Simulation summary

compound	symmetry	case	method	result
Ta2Nb5N7 (tantalum niobium nitride)	P-6m2	carbon substitutional on nitrogen (site 3 of 4), doped with 14.3% carbon	DFT-r2SCAN	cell length a 2.962 Å; length of lattice vector c 20.12 Å; ⟨dNN⟩ (dopant site, 6-fold coordination) 2.222 Å; relative change in mean atomic volume 0.752 %
BNbO4	F-43m	P substituting for O, 1 in 16	TASK	total spin magnetic moment of the cell 0.997 Bohr magnetons; largest single-site spin moment (m_max) 0.388 Bohr magnetons